Computed values

Task: estimate the CCSD(T)//PBE0-D3(BJ) result for the gas-phase reaction Te(tBu)2 + H2O → Te(tBu)(OH) + isobutane (remark: not checked against measurements).
Answer: reaction enthalpy at 298 K 24.7 kJ/mol

Q: What does ωB97M-V//ωB97X-D3(BJ) give for gaseous TaH2Cl (name: chlorodihydridotantalum)?
A: The ground-state spin multiplicity (2S + 1) is 3.

Q: What does HSE06 + Boltzmann transport with a constant mean free path give for SrPt2As2 (space group P4/nmm) (r2SCAN structure) (remark: the same calculation in r2SCAN missed its lab check; so anisotropic that a polycrystal's value can lie far from the mean)?
A: The ordinary RH (B ∥ a, B → 0, 295 K) is 3.93 ×10⁻¹⁰ m³/C, the ordinary Hall coefficient R0 in the low-field limit (T = 295 K, H ∥ c, negative for electrons) is -1.64 ×10⁻¹⁰ m³/C and the ordinary Hall effect (OHE) coefficient averaged over orientations at 295 K (weak field, negative for electrons) is 2.08 ×10⁻¹⁰ m³/C.

Task: estimate the r²SCAN + T-matrix and Boltzmann transport result for an As-for-In substitution in indium nitride (InN) (+2 charge state, 1 × 10²⁰ defects per cm³, excluding scattering by free carriers, isotropic average) (remark: this method missed its lab check on dopants that give free carriers).
Answer: lattice thermal conductivity κL at room temperature in the mass-only approximation for defect scattering 91.3 W m⁻¹ K⁻¹

Task: estimate the r²SCAN+SOC + Boltzmann transport with a constant mean free path result for orthorhombic HfRhGe (space group Pnma, #62) (r2SCAN-optimized geometry with lattice parameters b < a < c) (remark: the same calculation in r2SCAN missed its lab check).
Answer: ordinary RH (B ∥ a, B → 0, 295 K) -0.908 ×10⁻¹⁰ m³/C, low-field ordinary Hall constant at 295 K for a field applied along the b direction (positive if hole-like) 2.18 ×10⁻¹⁰ m³/C, ordinary Hall coefficient R0 in the low-field limit (T = 295 K, H ∥ c, negative for electrons) 1.18 ×10⁻¹⁰ m³/C and ordinary Hall effect (OHE) coefficient averaged over orientations at 295 K (weak field, negative for electrons) 0.818 ×10⁻¹⁰ m³/C

Task: estimate the r²SCAN result for a Ga atom (bonded to 5 O; 2.98 Å from the defect) at interstitial H (charge -1; as a hydroxyl; nearest metals Zn at 2.5 Å, Ga at 2.6 Å, In at 2.7 Å, Zn at 2.8 Å and Ga at 3.0 Å) in amorphous InGaZnO4 of low density (5.53 g/cm³) (remark: not checked against measurements; a learned potential made the glass; the structure isn't a minimum in HSE06; metals trap two of the electrons, and in HSE06 such forms are almost never as stable as charge +1; includes a lasting rearrangement of the glass; without the cell's charged background, about 0.2 eV higher per unit of positive charge; with the core hole its sign may differ).
Answer: Ga 1s binding energy shift in the initial-state approximation, relative to the Ga mean in the pristine film 0.39 eV and initial-state Ga 1s core-level binding energy shift relative to the same atom in the defect-free structure -0.06 eV

Q: What does RPBE on rescaled r²SCAN geometries give for a free-standing 0.57 nm thick (110) film of CuAl2 (space group I4/mcm) (5 atomic layers, both faces Al-terminated and cut 1.35 Å above the next Al layer, with 4.9 H atoms/nm² adsorbed in an ordered layer on the top face)?
A: The DOS(EF) normalised by the number of atoms in the conductor is 0.545 states/(eV atom).

Q: What does r²SCAN+rVV10 give for a Pca2_1 HfO2 (111) slab in vacuum (5 cation layers) (polar direction c, surface excess of 1 O per 45 Å² on each side, as peroxo species) (remark: the same calculation in HSE06 missed its lab check; the k-mesh can miss a band edge)?
A: The E_vac − E_VBM(bulk) at the positive polar surface is 6.43 eV and the ionization energy from the bulk VBM at the negative polar surface is 8.94 eV.

Q: What does ωB97M-V//ωB97X-D3(BJ) give for the gas-phase dissociative electron attachment e⁻ + 1-C4H8 → CH3CHCHCH2 + H⁻ (parent molecule: 1-butene) (remark: not checked against measurements)?
A: The thermodynamic threshold (T = 0 K) is 2.77 eV.

Task: estimate the rev-vdW-DF2 on r²SCAN+rVV10 geometries result for one H2O molecule in amorphous phase of TiO2 (closest guest–host pair H···O at 1.41 Å, in one cell's bottleneck, bounded by a ring of 5 Ti plus 5 O and centred 1.4 Å from the nearest atom of the glass without the guest) (remark: not checked against measurements; a learned potential made the glass; bonds of the glass change; for the intact gas, which may also react with the glass).
Answer: overall permeation barrier along the optimal minimum-energy path (MEP) through the glass, referenced to the isolated gas species 0.90 eV and Ea for diffusion (highest transition state on the easiest route through the glass vs. the most stable site) 1.48 eV

Q: What does HISS give for interstitial H near the interface of HfO2/SiO2 on Si(110) (2.7 Å into the amorphous SiO2 from interface 3, the second interface of SiO2 with HfO2, bonded to 1 O at charge +1, bonded to 2 Hf at charge -1) (remark: one site in one model; its depth differs with its charge; the same calculation in HSE06 missed its lab check)?
A: The effective correlation energy U (negative for negative-U behavior), charge state 0 is -5.07 eV.

Task: estimate the PBEsol + Boltzmann transport with electron-phonon scattering result for hexagonal LaCu2 (space group P6/mmm, #191) (remark: the same calculation in r2SCAN missed its lab check on Hall coefficients for a constant mean free path).
Answer: ordinary RH (B ∥ a, B → 0, 295 K) -0.774 ×10⁻¹⁰ m³/C, ordinary Hall coefficient R0 in the low-field limit (T = 295 K, H ∥ c, negative for electrons) -0.910 ×10⁻¹⁰ m³/C, ordinary Hall effect (OHE) coefficient averaged over orientations at 295 K (weak field, negative for electrons) -0.819 ×10⁻¹⁰ m³/C and μ_Hall (295 K, e-ph scattering only, from direction-averaged quantities) 4.7 cm2/V·s